Relaxed structures from a DFT study of Cu on Ga's site at the threading edge (a-type) dislocation in GaN (P63mc)

They can include metastable forms and reference structures, such as a clean host or a free molecule. Learned potentials proposed many of the starting structures, and made any amorphous part.

The defect in the dipole's cell (CuGa339N340, charge +2), relaxed in r2SCAN:
680
Lattice="27.1054 0 -0.0001 1.511 27.6512 -0.0001 0 0 10.3674" pbc="T T T"
Ga 17.97 9.792 -0.001
Ga 21.075 9.752 0.001
Ga 24.172 9.831 0.002
Ga 27.2 10.037 -0.001
Ga 19.517 12.514 0.003
Ga 22.587 12.53 0.007
Ga 16.492 12.68 0
Ga 25.594 12.75 0.004
Ga 1.448 13.056 -0.001
Ga 21.042 15.203 0.015
Ga 18.049 15.392 0.009
Ga 24.023 15.438 0.014
Ga 26.982 15.764 0.009
Ga 2.896 15.976 0.003
Ga 16.741 18.421 0.009
Ga 25.326 18.475 0.024
Ga 13.709 18.613 0.001
Ga 1.266 18.686 0.01
Ga 4.375 18.798 0.002
Ga 7.508 18.819 -0.001
Ga 10.629 18.752 -0.001
Ga 15.588 21.299 -0.001
Ga 26.487 21.344 0.016
Ga 2.646 21.491 0.005
Ga 5.889 21.558 0
Ga 21.022 23.735 0.015
Ga 17.522 23.918 0.009
Ga 24.54 23.924 0.016
Ga 14.143 24.084 -0.001
Ga 27.946 24.104 0.007
Ga 4.196 24.242 0.001
Ga 19.338 26.512 0.001
Ga 22.718 26.511 0.003
Ga 15.934 26.673 0
Ga 26.139 26.667 0.005
Ga 2.443 26.841 0.001
Ga 22.419 18.065 0.058
Ga 23.186 21.16 0.06
N 19.672 17.965 1.85
N 2.094 7.359 1.948
N 9.89 7.419 1.948
N 5.212 7.798 1.946
N 6.78 7.812 1.947
N 17.975 9.805 1.943
N 21.079 9.762 1.944
N 24.176 9.842 1.944
N 14.906 9.957 1.943
N 27.211 10.054 1.942
N 11.878 10.154 1.94
N 3.034 10.38 1.92
N 8.943 10.427 1.919
N 5.987 10.656 1.895
N 19.527 12.534 1.937
N 22.583 12.548 1.94
N 16.507 12.703 1.94
N 25.579 12.776 1.943
N 13.515 12.927 1.941
N 1.432 13.074 1.938
N 10.536 13.146 1.933
N 4.436 13.301 1.927
N 7.527 13.322 1.925
N 21.056 15.219 1.93
N 18.062 15.414 1.939
N 24.01 15.477 1.946
N 15.102 15.698 1.942
N 26.963 15.791 1.949
N 12.098 15.89 1.94
N 2.879 15.998 1.941
N 9.062 16.039 1.937
N 5.968 16.076 1.937
N 16.751 18.457 1.948
N 13.715 18.629 1.944
N 1.265 18.7 1.95
N 4.374 18.805 1.946
N 7.512 18.824 1.944
N 10.637 18.762 1.943
N 18.727 21.257 1.906
N 19.521 1.534 1.963
N 16.188 1.592 1.962
N 22.859 1.573 1.964
N 12.813 1.749 1.961
N 26.247 1.716 1.963
N 2.558 1.902 1.965
N 9.419 1.924 1.964
N 5.992 2.083 1.971
N 17.879 4.277 1.956
N 21.166 4.26 1.957
N 24.475 4.329 1.958
N 14.581 4.373 1.957
N 0.731 4.487 1.96
N 11.238 4.538 1.959
N 4.167 4.704 1.968
N 7.815 4.727 1.969
N 19.523 7.001 1.95
N 22.736 7.02 1.951
N 16.319 7.071 1.95
N 25.96 7.136 1.951
N 13.117 7.216 1.951
N 22.452 18.137 1.966
N 25.334 18.502 1.958
N 23.212 21.104 2.006
N 15.55 21.304 1.952
N 26.493 21.329 1.966
N 12.341 21.447 1.952
N 2.645 21.478 1.957
N 5.889 21.548 1.953
N 9.121 21.536 1.952
N 21.034 23.677 1.99
N 17.524 23.907 1.971
N 24.52 23.869 1.98
N 14.147 24.062 1.96
N 27.934 24.067 1.967
N 4.188 24.215 1.962
N 10.813 24.207 1.959
N 7.505 24.263 1.959
N 19.35 26.475 1.971
N 22.715 26.469 1.973
N 15.938 26.645 1.964
N 26.128 26.621 1.968
N 2.435 26.803 1.964
N 12.554 26.813 1.962
N 5.827 26.96 1.965
N 9.179 26.964 1.964
Cu 19.611 19.733 2.171
Ga 17.846 0.692 2.591
Ga 21.195 0.687 2.592
Ga 14.464 0.838 2.59
Ga 24.583 0.82 2.592
Ga 0.888 0.996 2.592
Ga 11.08 1.007 2.59
Ga 4.308 1.167 2.589
Ga 7.678 1.171 2.588
Ga 16.211 3.444 2.588
Ga 19.518 3.385 2.589
Ga 22.833 3.423 2.59
Ga 12.874 3.593 2.588
Ga 26.188 3.559 2.59
Ga 2.486 3.746 2.593
Ga 9.494 3.771 2.592
Ga 5.995 3.965 2.593
Ga 17.904 6.12 2.589
Ga 21.135 6.101 2.59
Ga 14.679 6.217 2.587
Ga 24.379 6.169 2.589
Ga 0.535 6.325 2.588
Ga 11.444 6.381 2.586
Ga 3.823 6.53 2.587
Ga 8.172 6.556 2.588
Ga 19.517 8.834 2.592
Ga 16.395 8.909 2.592
Ga 22.654 8.852 2.594
Ga 25.766 8.967 2.595
Ga 13.319 9.059 2.59
Ga 1.705 9.183 2.593
Ga 10.29 9.252 2.591
Ga 4.613 9.555 2.584
Ga 7.379 9.575 2.583
Ga 17.972 11.628 2.593
Ga 21.059 11.579 2.595
Ga 24.145 11.662 2.597
Ga 14.941 11.796 2.59
Ga 27.158 11.891 2.592
Ga 11.946 12.004 2.587
Ga 3.01 12.198 2.589
Ga 8.974 12.247 2.586
Ga 5.99 12.411 2.586
Ga 19.507 14.332 2.597
Ga 22.598 14.342 2.603
Ga 16.496 14.529 2.591
Ga 25.588 14.599 2.597
Ga 13.53 14.773 2.587
Ga 1.44 14.899 2.594
Ga 10.534 14.976 2.587
Ga 4.448 15.102 2.591
Ga 7.509 15.125 2.589
Ga 21.07 16.976 2.598
Ga 18.083 17.226 2.583
Ga 24.021 17.278 2.611
Ga 15.156 17.542 2.59
Ga 26.932 17.621 2.603
Ga 12.13 17.726 2.588
Ga 2.857 17.817 2.595
Ga 5.953 17.895 2.59
Ga 9.059 17.861 2.588
Ga 17.047 20.294 2.594
Ga 24.992 20.303 2.605
Ga 13.887 20.46 2.585
Ga 28.187 20.519 2.592
Ga 4.295 20.63 2.59
Ga 10.703 20.591 2.586
Ga 7.505 20.652 2.588
Ga 19.194 22.991 2.595
Ga 22.855 22.958 2.617
Ga 15.773 23.14 2.585
Ga 26.299 23.16 2.599
Ga 2.555 23.311 2.592
Ga 12.438 23.282 2.586
Ga 5.862 23.383 2.589
Ga 9.146 23.371 2.588
Ga 21.031 25.588 2.595
Ga 17.593 25.745 2.591
Ga 24.462 25.729 2.595
Ga 14.203 25.903 2.589
Ga 27.881 25.909 2.594
Ga 4.166 26.059 2.591
Ga 7.505 26.109 2.589
Ga 10.835 26.052 2.588
Ga 21.946 19.839 2.658
N 19.518 3.398 4.55
N 16.213 3.457 4.549
N 12.884 3.605 4.549
N 17.909 6.125 4.542
N 21.128 6.109 4.542
N 14.705 6.217 4.54
N 24.352 6.176 4.541
N 0.452 6.318 4.537
N 11.53 6.367 4.536
N 3.563 6.488 4.516
N 8.437 6.512 4.517
N 19.515 8.836 4.536
N 16.4 8.903 4.534
N 22.647 8.854 4.536
N 13.339 9.044 4.532
N 25.747 8.961 4.534
N 1.666 9.165 4.528
N 10.333 9.228 4.527
N 4.54 9.541 4.496
N 7.454 9.56 4.496
N 17.967 11.624 4.531
N 21.059 11.582 4.534
N 24.147 11.661 4.534
N 14.938 11.784 4.531
N 27.162 11.878 4.533
N 11.945 11.985 4.531
N 3.005 12.196 4.52
N 8.981 12.242 4.518
N 5.99 12.377 4.507
N 19.504 14.338 4.526
N 22.596 14.354 4.532
N 16.498 14.527 4.529
N 25.595 14.591 4.535
N 13.526 14.755 4.533
N 1.442 14.893 4.533
N 10.529 14.966 4.528
N 4.452 15.088 4.526
N 7.502 15.11 4.524
N 21.056 17.008 4.509
N 18.112 17.252 4.513
N 24.005 17.276 4.539
N 15.173 17.528 4.535
N 26.914 17.616 4.547
N 12.136 17.717 4.535
N 2.849 17.811 4.539
N 5.947 17.891 4.535
N 9.056 17.854 4.534
N 17.166 20.27 4.547
N 13.927 20.458 4.545
N 4.284 20.637 4.546
N 10.714 20.594 4.543
N 7.503 20.658 4.543
N 9.146 23.385 4.549
N 17.844 0.704 4.558
N 21.195 0.702 4.559
N 24.582 0.847 4.555
N 14.469 0.855 4.554
N 0.885 1.024 4.556
N 11.083 1.028 4.554
N 4.311 1.199 4.559
N 7.674 1.201 4.559
N 22.83 3.44 4.55
N 26.179 3.579 4.55
N 2.471 3.761 4.557
N 9.509 3.78 4.557
N 5.994 4.024 4.569
N 21.796 19.892 4.634
N 24.917 20.307 4.565
N 28.16 20.524 4.551
N 19.226 22.956 4.564
N 22.851 22.957 4.587
N 15.793 23.137 4.555
N 26.284 23.172 4.566
N 2.546 23.329 4.556
N 12.446 23.294 4.551
N 5.859 23.399 4.551
N 21.032 25.588 4.572
N 17.606 25.749 4.559
N 24.46 25.753 4.563
N 14.209 25.921 4.554
N 27.876 25.936 4.558
N 4.166 26.086 4.556
N 7.504 26.13 4.553
N 10.834 26.075 4.554
Ga 4.886 7.714 5.079
Ga 7.112 7.734 5.081
Ga 18.865 21.144 5.15
Ga 16.182 1.621 5.181
Ga 19.519 1.561 5.182
Ga 22.862 1.606 5.182
Ga 12.813 1.774 5.18
Ga 26.25 1.752 5.182
Ga 2.557 1.932 5.181
Ga 9.422 1.948 5.179
Ga 5.994 2.12 5.177
Ga 17.878 4.293 5.178
Ga 21.163 4.278 5.179
Ga 24.469 4.349 5.178
Ga 14.585 4.388 5.176
Ga 0.715 4.504 5.175
Ga 11.257 4.548 5.173
Ga 4.124 4.733 5.18
Ga 7.864 4.755 5.181
Ga 19.52 7.004 5.179
Ga 22.723 7.024 5.179
Ga 16.329 7.071 5.177
Ga 25.916 7.136 5.177
Ga 13.162 7.212 5.174
Ga 1.95 7.348 5.175
Ga 10.04 7.405 5.174
Ga 17.97 9.794 5.183
Ga 21.075 9.754 5.184
Ga 24.171 9.832 5.186
Ga 14.907 9.941 5.18
Ga 27.2 10.037 5.183
Ga 11.893 10.135 5.179
Ga 3.015 10.375 5.175
Ga 8.969 10.421 5.173
Ga 5.991 10.578 5.162
Ga 19.518 12.519 5.188
Ga 22.585 12.535 5.191
Ga 16.494 12.684 5.182
Ga 25.596 12.749 5.187
Ga 13.501 12.9 5.179
Ga 1.448 13.055 5.183
Ga 10.528 13.13 5.178
Ga 4.454 13.268 5.179
Ga 7.516 13.291 5.177
Ga 21.043 15.221 5.19
Ga 18.054 15.406 5.181
Ga 24.028 15.436 5.194
Ga 15.083 15.668 5.183
Ga 26.985 15.764 5.191
Ga 12.084 15.87 5.181
Ga 2.898 15.976 5.186
Ga 9.05 16.02 5.181
Ga 5.971 16.06 5.182
Ga 19.665 18.059 5.213
Ga 22.444 18.085 5.183
Ga 16.749 18.427 5.18
Ga 25.338 18.48 5.205
Ga 13.713 18.613 5.182
Ga 1.272 18.688 5.192
Ga 4.378 18.799 5.186
Ga 7.51 18.819 5.182
Ga 10.631 18.751 5.182
Ga 23.237 21.154 5.194
Ga 15.583 21.302 5.179
Ga 26.501 21.344 5.18
Ga 2.651 21.492 5.185
Ga 9.121 21.543 5.181
Ga 12.347 21.452 5.18
Ga 5.891 21.558 5.182
Ga 21.031 23.724 5.202
Ga 17.521 23.915 5.186
Ga 24.542 23.928 5.199
Ga 14.142 24.086 5.182
Ga 27.948 24.106 5.189
Ga 4.197 24.243 5.184
Ga 10.808 24.229 5.181
Ga 7.506 24.284 5.182
Ga 19.34 26.51 5.184
Ga 22.719 26.509 5.187
Ga 15.934 26.672 5.184
Ga 26.14 26.669 5.187
Ga 2.443 26.842 5.184
Ga 12.549 26.843 5.182
Ga 5.835 26.992 5.181
Ga 9.174 26.992 5.18
N 20.468 19.918 5.299
N 19.52 1.531 7.146
N 16.189 1.589 7.146
N 22.857 1.571 7.148
N 12.815 1.746 7.145
N 26.248 1.717 7.146
N 2.558 1.904 7.148
N 9.419 1.924 7.148
N 17.879 4.275 7.14
N 21.165 4.259 7.14
N 24.475 4.328 7.141
N 14.582 4.371 7.14
N 0.731 4.488 7.144
N 11.238 4.537 7.143
N 19.523 7 7.134
N 22.736 7.02 7.135
N 16.319 7.07 7.134
N 25.959 7.136 7.135
N 13.117 7.215 7.134
N 2.094 7.359 7.132
N 9.89 7.418 7.132
N 5.212 7.798 7.129
N 6.78 7.812 7.131
N 17.975 9.803 7.127
N 21.079 9.762 7.128
N 24.175 9.844 7.128
N 14.904 9.953 7.127
N 27.211 10.053 7.125
N 11.878 10.152 7.124
N 3.033 10.38 7.104
N 8.943 10.426 7.102
N 5.987 10.656 7.078
N 19.526 12.534 7.121
N 22.579 12.553 7.123
N 16.503 12.695 7.122
N 25.579 12.772 7.126
N 13.513 12.924 7.125
N 1.431 13.073 7.121
N 10.535 13.145 7.117
N 4.435 13.3 7.11
N 7.526 13.322 7.109
N 21.043 15.234 7.107
N 18.046 15.399 7.112
N 24.01 15.462 7.127
N 15.094 15.693 7.128
N 26.96 15.789 7.132
N 12.094 15.889 7.123
N 2.878 15.997 7.124
N 9.06 16.039 7.12
N 5.967 16.075 7.121
N 19.575 17.983 7.129
N 22.439 18.091 7.106
N 16.717 18.446 7.122
N 25.326 18.503 7.149
N 13.698 18.629 7.126
N 1.265 18.701 7.134
N 4.374 18.805 7.13
N 7.51 18.824 7.127
N 10.63 18.762 7.126
N 18.637 21.152 7.113
N 23.341 21.159 7.139
N 15.515 21.306 7.132
N 26.547 21.348 7.138
N 12.329 21.449 7.134
N 2.661 21.482 7.139
N 5.892 21.549 7.137
N 9.117 21.537 7.135
N 17.524 23.884 7.149
N 14.144 24.063 7.144
N 4.191 24.218 7.145
N 10.811 24.209 7.142
N 7.505 24.265 7.143
N 15.942 26.637 7.148
N 2.437 26.807 7.148
N 12.555 26.813 7.145
N 5.828 26.962 7.149
N 9.179 26.964 7.148
N 5.993 2.084 7.154
N 4.167 4.705 7.152
N 7.815 4.727 7.152
N 21.03 23.644 7.175
N 24.531 23.881 7.166
N 27.943 24.076 7.15
N 19.349 26.466 7.154
N 22.712 26.462 7.157
N 26.131 26.625 7.152
Ga 19.824 19.791 7.524
Ga 17.845 0.687 7.774
Ga 21.192 0.683 7.775
Ga 14.466 0.834 7.774
Ga 24.584 0.823 7.776
Ga 0.889 0.998 7.776
Ga 11.08 1.006 7.774
Ga 4.308 1.168 7.772
Ga 7.678 1.172 7.771
Ga 16.211 3.442 7.772
Ga 19.518 3.384 7.773
Ga 22.832 3.422 7.773
Ga 12.874 3.591 7.772
Ga 26.188 3.56 7.773
Ga 2.486 3.747 7.777
Ga 9.494 3.77 7.776
Ga 5.995 3.965 7.777
Ga 17.904 6.118 7.773
Ga 21.135 6.1 7.773
Ga 14.679 6.216 7.771
Ga 24.378 6.168 7.773
Ga 0.535 6.325 7.771
Ga 11.444 6.38 7.769
Ga 3.823 6.53 7.771
Ga 8.172 6.556 7.772
Ga 19.517 8.833 7.776
Ga 16.394 8.907 7.775
Ga 22.654 8.852 7.777
Ga 25.765 8.967 7.778
Ga 13.318 9.057 7.774
Ga 1.705 9.182 7.777
Ga 10.289 9.251 7.774
Ga 4.612 9.555 7.767
Ga 7.378 9.575 7.767
Ga 17.971 11.626 7.777
Ga 21.058 11.579 7.779
Ga 24.142 11.664 7.781
Ga 14.937 11.791 7.774
Ga 27.158 11.888 7.776
Ga 11.944 12.002 7.771
Ga 3.01 12.198 7.772
Ga 8.973 12.246 7.77
Ga 5.989 12.41 7.77
Ga 19.499 14.332 7.778
Ga 22.584 14.346 7.787
Ga 16.485 14.515 7.774
Ga 25.59 14.59 7.783
Ga 13.523 14.769 7.772
Ga 1.439 14.898 7.778
Ga 10.53 14.974 7.771
Ga 4.447 15.102 7.775
Ga 7.508 15.124 7.773
Ga 21.031 16.98 7.791
Ga 18.008 17.19 7.783
Ga 24.027 17.244 7.797
Ga 15.13 17.537 7.773
Ga 26.935 17.617 7.787
Ga 12.119 17.724 7.772
Ga 2.858 17.816 7.779
Ga 5.952 17.894 7.774
Ga 9.055 17.861 7.772
Ga 16.983 20.271 7.777
Ga 25.1 20.324 7.799
Ga 13.866 20.46 7.77
Ga 28.216 20.522 7.78
Ga 4.303 20.631 7.774
Ga 10.697 20.592 7.77
Ga 7.504 20.652 7.772
Ga 19.164 22.945 7.772
Ga 22.871 22.97 7.802
Ga 15.763 23.133 7.77
Ga 26.311 23.173 7.782
Ga 2.56 23.314 7.776
Ga 12.434 23.283 7.77
Ga 5.864 23.384 7.773
Ga 9.145 23.372 7.771
Ga 21.025 25.574 7.777
Ga 17.596 25.731 7.774
Ga 24.465 25.736 7.78
Ga 14.203 25.902 7.773
Ga 27.884 25.914 7.778
Ga 4.167 26.061 7.775
Ga 7.505 26.11 7.772
Ga 10.835 26.053 7.772
Ga 22.406 19.766 7.88
N 20.282 19.851 9.513
N 17.844 0.705 9.74
N 21.195 0.702 9.742
N 24.582 0.846 9.739
N 14.468 0.855 9.737
N 0.885 1.023 9.74
N 11.083 1.028 9.738
N 4.311 1.199 9.743
N 7.674 1.201 9.742
N 19.518 3.398 9.733
N 22.83 3.44 9.734
N 16.213 3.457 9.733
N 12.884 3.604 9.732
N 26.178 3.578 9.734
N 2.471 3.761 9.741
N 9.509 3.78 9.74
N 17.909 6.125 9.725
N 21.129 6.109 9.726
N 14.705 6.217 9.723
N 24.352 6.176 9.725
N 0.452 6.317 9.721
N 11.53 6.366 9.72
N 3.563 6.488 9.7
N 8.436 6.512 9.701
N 19.515 8.835 9.72
N 16.399 8.902 9.718
N 22.647 8.853 9.72
N 13.338 9.043 9.716
N 25.748 8.96 9.717
N 1.665 9.165 9.712
N 10.332 9.228 9.711
N 4.54 9.541 9.679
N 7.454 9.56 9.68
N 17.965 11.621 9.715
N 21.058 11.58 9.717
N 24.149 11.659 9.717
N 14.936 11.781 9.715
N 27.161 11.879 9.717
N 11.944 11.984 9.715
N 3.004 12.196 9.704
N 8.98 12.242 9.702
N 5.989 12.377 9.69
N 19.501 14.332 9.709
N 22.597 14.347 9.714
N 16.493 14.52 9.713
N 25.591 14.593 9.72
N 13.523 14.754 9.717
N 1.44 14.894 9.717
N 10.527 14.966 9.712
N 4.45 15.089 9.71
N 7.501 15.111 9.708
N 21.07 16.976 9.691
N 18.074 17.222 9.703
N 23.983 17.283 9.723
N 15.165 17.527 9.72
N 26.906 17.616 9.728
N 12.132 17.717 9.72
N 2.845 17.812 9.722
N 5.945 17.891 9.719
N 9.054 17.855 9.718
N 21.841 19.843 9.706
N 17.167 20.255 9.731
N 13.927 20.458 9.731
N 28.149 20.524 9.739
N 4.28 20.637 9.731
N 10.713 20.594 9.728
N 7.501 20.658 9.728
N 19.223 22.962 9.733
N 15.795 23.134 9.739
N 26.28 23.168 9.749
N 2.544 23.327 9.74
N 12.446 23.294 9.735
N 5.858 23.398 9.735
N 9.146 23.385 9.733
N 17.605 25.748 9.741
N 24.458 25.75 9.748
N 14.209 25.92 9.738
N 27.875 25.934 9.742
N 4.166 26.085 9.74
N 7.504 26.13 9.737
N 10.834 26.075 9.738
N 5.994 4.024 9.753
N 24.884 20.31 9.755
N 22.839 22.95 9.772
N 21.031 25.593 9.752
Ga 4.886 7.714 10.263
Ga 7.111 7.734 10.265
Ga 5.991 10.578 10.345
Ga 19.654 18.049 10.292
Ga 18.867 21.149 10.317
Ga 16.182 1.621 10.364
Ga 19.518 1.562 10.366
Ga 22.862 1.607 10.366
Ga 12.813 1.774 10.363
Ga 26.249 1.751 10.366
Ga 2.557 1.932 10.365
Ga 9.422 1.948 10.363
Ga 5.994 2.12 10.361
Ga 17.877 4.293 10.362
Ga 21.163 4.278 10.363
Ga 24.469 4.349 10.361
Ga 14.585 4.388 10.359
Ga 0.715 4.503 10.358
Ga 11.257 4.548 10.357
Ga 4.123 4.733 10.364
Ga 7.864 4.755 10.364
Ga 19.52 7.004 10.363
Ga 22.723 7.024 10.363
Ga 16.328 7.071 10.361
Ga 25.917 7.136 10.361
Ga 13.161 7.211 10.358
Ga 1.95 7.348 10.359
Ga 10.04 7.405 10.358
Ga 14.906 9.94 10.364
Ga 11.893 10.135 10.362
Ga 3.015 10.375 10.359
Ga 8.968 10.421 10.357
Ga 13.5 12.9 10.363
Ga 10.527 13.13 10.362
Ga 4.454 13.269 10.363
Ga 7.515 13.291 10.361
Ga 15.082 15.666 10.365
Ga 12.083 15.87 10.365
Ga 9.049 16.02 10.365
Ga 5.97 16.06 10.366
Ga 9.121 21.543 10.365
Ga 12.347 21.452 10.365
Ga 10.808 24.229 10.365
Ga 7.506 24.284 10.366
Ga 12.549 26.842 10.365
Ga 5.834 26.991 10.365
Ga 9.174 26.992 10.364
